- AlCuHg2Se4 (I-42m): PET-OMat-S (machine-learned potential) incompressibility 51 GPa
- NaLi2Ta3O6 (Cm): PBEsol incompressibility 163 GPa